First-principles data

Sc6BTe5 (space group C2/m); r2SCAN; boron electric field gradient (V_zz): 0.06 ×10²¹ V/m²; EFG asymmetry parameter η at the B site: 0.58; size of the B NMR quadrupolar coupling C_Q: 0.055 MHz; highest B NQR frequency: 0.029 MHz
Sc3Al3C2O5 (space group P63/mmc); r2SCAN; carbon electric field gradient (V_zz): 0.34 ×10²¹ V/m²; EFG asymmetry parameter η at the C site: 0.00
Ti4Mn2Zn3C3 (space group C2/c); r2SCAN; manganese electric field gradient (V_zz): 0.69 ×10²¹ V/m²; EFG asymmetry parameter η at the Mn site: 0.21; size of the Mn NMR quadrupolar coupling C_Q: 5.54 MHz; highest Mn NQR frequency: 1.65 MHz
ZrRuSi (space group P-62m); r2SCAN; zirconium electric field gradient (V_zz): -2.17 ×10²¹ V/m²; EFG asymmetry parameter η at the Zr site: 0.11; size of the Zr NMR quadrupolar coupling C_Q: 9.24 MHz; highest Zr NQR frequency: 2.77 MHz; ruthenium electric field gradient (V_zz): 3.76 ×10²¹ V/m²; EFG asymmetry parameter η at the Ru site: 0.20
La2In3SnTe6 (space group C2/m); r2SCAN+rVV10; lanthanum electric field gradient (V_zz): 1.33 ×10²¹ V/m²; EFG asymmetry parameter η at the La site: 0.05; size of the La NMR quadrupolar coupling C_Q: 6.62 MHz; highest La NQR frequency: 1.42 MHz; tin electric field gradient (V_zz): -2.03 ×10²¹ V/m²; EFG asymmetry parameter η at the Sn site: 0.93
TlTiSnCl6 (space group C2/c); r2SCAN+U+rVV10; tin electric field gradient (V_zz): -6.01 ×10²¹ V/m²; EFG asymmetry parameter η at the Sn site: 0.93
C16H10N4O8Zn2 (space group P21/c); r2SCAN+rVV10; zinc electric field gradient (V_zz): -2.98 ×10²¹ V/m²; EFG asymmetry parameter η at the Zn site: 0.56; size of the Zn NMR quadrupolar coupling C_Q: 8.78 MHz; highest Zn NQR frequency: 2.50 MHz
MgMn6O12 (space group Cc); r2SCAN+U; magnesium electric field gradient (V_zz): -1.68 ×10²¹ V/m²; EFG asymmetry parameter η at the Mg site: 0.04; size of the Mg NMR quadrupolar coupling C_Q: 8.10 MHz; highest Mg NQR frequency: 2.43 MHz